Task: estimate the DFT (LDA) result for scandium gold germanide (ScAuGe) (P6_3mc, no. 186).
Answer: formation energy -0.84 eV/atom